DFT results

[rev-vdW-DF2] W2TiS5Te (Cm), +1% biaxial strain in the (001) plane: E_strain = 1.295 meV per atom, mean in-plane stress σ∥ (positive = tensile) = 1.012 GPa
[r²SCAN] cubic PmPo (Fm-3m): density of states within about 0.2 eV of the Fermi energy = 0.617 states/eV per atom, Fermi velocity averaged over the Fermi surface = 7.756 10⁵ m/s